First-principles data

With r²SCAN, we obtain for BaMgIn3 (I4mm) a hyperbolic window width of 0.00 eV and a mean interband ε″ (800–2500 nm) of 34.
With r²SCAN, we obtain for LaNi2SbN (Cmcm) a compression modulus of 127 GPa.
Calculations on Y2Zn3Ga5 (Ibam, orthorhombic) with r²SCAN yield an ω_p of 4.30 eV, an RMS Fermi velocity of 7.43 ×10⁵ m/s, a ρ_0λ product of 21.3 ×10⁻¹⁶ Ω m², a minimum unscreened plasma frequency of 3.51 eV, a highest plasma frequency ω_p in any direction of 4.73 eV and a ρ_0λ along the best axis of 18.9 ×10⁻¹⁶ Ω m².
Calculations on TiPdZn2 (F-43m) with r²SCAN yield a C11 of 155 GPa, a C12 of 138 GPa and a C44 of 85.0 GPa.
With r²SCAN, we obtain for HfNiBC (P4/nmm, tetragonal) an imaginary part of the interband dielectric function at 0.5 eV of 21, an imaginary part of the interband dielectric function at 0.75 eV of 14, an imaginary part of the interband dielectric function at 1 eV of 21, an imaginary part of the interband dielectric function at 1.25 eV of 26, an imaginary part of the interband dielectric function at 1.5 eV of 24 and an imaginary part of the interband dielectric function at 2 eV of 15.
With r²SCAN, we obtain for MnPd2Ag (P4/mmm, tetragonal) a density of states at the Fermi level of 0.31 per eV per atom.
Calculations on Sb(SeO3)F (P21/m, monoclinic) with r2SCAN+rVV10 yield a d_NN(Se–O) of 1.70 Å and a d_NN(Sb–F) of 1.97 Å.
With r²SCAN, we obtain for Sc5Rh4Al (P4/mmm, tetragonal) an imaginary part of the interband dielectric function at 0.5 eV of 85, an imaginary part of the interband dielectric function at 0.75 eV of 54, an imaginary part of the interband dielectric function at 1 eV of 42, an imaginary part of the interband dielectric function at 1.25 eV of 24, an imaginary part of the interband dielectric function at 1.5 eV of 21 and an imaginary part of the interband dielectric function at 2 eV of 12.
Calculations on Ag12GaAl6 (R-3) with r²SCAN yield an enthalpy of formation of -0.01 eV atom⁻¹.
With r²SCAN, we obtain for Y10Si3Sb3 (P-62m, hexagonal) a density of states at the Fermi level of 0.62 per eV per atom.
With r2SCAN+U, we obtain for InAlW2O8 (P-3m1, trigonal) an electron DOS effective mass of 10 mₑ, a 300 K effective density of conduction-band states N_C of 8.2e+20 cm⁻³, a gap to the next-higher conduction band of 0.00 eV, a hole eff. mass of 4.8 mₑ, a hole density-of-states effective mass of 7.6 mₑ and a valence band effective density of states N_v at 300 K of 5.3e+20 cm⁻³.
Calculations on Li2ScCl5 (Cmcm, orthorhombic) with r²SCAN yield an atomic volume of 23.7 A^3/atom.
Calculations on C7H7BN2O (P21/c, monoclinic) with r2SCAN+rVV10 yield a hole effective mass along the a axis of 1.5 mₑ, a b-axis hole effective mass of 3.1 mₑ and a hole effective mass perpendicular to the ab plane of 42 mₑ.
With r²SCAN, we obtain for CoNi2Al3 (P4/mmm) a d_NN(Co–Al) of 2.46 Å and a d_NN(Ni–Al) of 2.47 Å.
With r²SCAN, we obtain for Sr2AgGa4Al3 (P-4m2, tetragonal) a Sr-site V_zz of 1.78 ×10²¹ V/m², a (V_xx − V_yy)/V_zz at the Sr site of 0.84, a magnitude of the Sr quadrupole coupling constant of 13.2 MHz, a highest zero-field quadrupole resonance frequency of the Sr nuclei of 2.06 MHz, an Ag-site V_zz of -2.41 ×10²¹ V/m² and a (V_xx − V_yy)/V_zz at the Ag site of 0.00.
With r²SCAN, we obtain for Ti2Ni4Ga3 (C2/m) an imaginary part of the interband dielectric function at 3 eV of 21 and an imaginary part of the interband dielectric function at 5 eV of 8.2.